DFT results

At the GGA-PBE level, PrMn2SiC (Cmcm, no. 63) shows a G of 82.3 GPa and an E-modulus of 206 GPa.

According to GGA-PBE, SmZn3 (Pnma, no. 62) has a G of 33.7 GPa and an E-modulus of 87 GPa.

According to r²SCAN+rVV10, UO2Br (Cmcm) has a G of 32 GPa and an E-modulus of 79 GPa.

At the r²SCAN+rVV10 level, 3R-InSe shows a G of 15 GPa and an E-modulus of 39 GPa.

At the GGA-PBE level, TbOsSi2 (Cmcm) (no spin) shows a G of 68 GPa and an E-modulus of 174 GPa.

At the r²SCAN level, WMoPt2 (P4/mmm) shows a G of 155 GPa and an E-modulus of 397 GPa.

According to r²SCAN, NaPt3O6 (Cmmm, no. 65) has a G of 72 GPa and an E-modulus of 191 GPa.

According to r²SCAN, YRh2Si2 (I4/mmm, no. 139) has a G of 96 GPa and an E-modulus of 241 GPa.

At the r²SCAN+rVV10 level, CeCdF6 (P4_2/m, no. 84) shows a G of 31 GPa and an E-modulus of 81 GPa.

According to r²SCAN, gamma-TiAl (P4/mmm, no. 123) has a G of 79 GPa and an E-modulus of 195 GPa. Measurements on TiAl (γ, P4/mmm) find a shear modulus of 70.1 GPa and a Young's modulus of 170 GPa (approximate value).

According to r²SCAN, ScCu5 (F-43m) has a G of 48 GPa and an E-modulus of 128 GPa.

According to r²SCAN+U, BaLaTi2O6 (Fm-3m, no. 225) has a G of 98.6 GPa and an E-modulus of 252 GPa.

At the r²SCAN+rVV10 level, half-Heusler ScPdSb (F-43m) shows a G of 52 GPa and an E-modulus of 135 GPa.

At the r²SCAN level, YZnSn (P6_3/mmc, no. 194) shows a G of 49 GPa and an E-modulus of 119 GPa.

According to GGA-PBE, YNiO3 (Pnma, no. 62) has a G of 71 GPa and an E-modulus of 188 GPa.

At the GGA-PBE level, HfBeSi (P6_3/mmc, no. 194) shows a G of 118.5 GPa and an E-modulus of 280 GPa.